When Ba2FeCu3Ga10 (Cm, #8) is calculated with HSE06, the calculated band gap is 0.00 eV.
When manganese ditelluride (R-3m, #166) (-2.4% equibiaxial strain in (0001)) is calculated with rMS-RPBEl, the density of states within about 0.2 eV of the Fermi level is 0.490 states/eV per atom, the spin polarisation near the Fermi level is 45.26 % and the largest spin moment on one atom is 3.282 μB. Experiment gives unstrained MnTe2 (pyrite, Pa-3) an ordered moment of 5 μB (for Mn).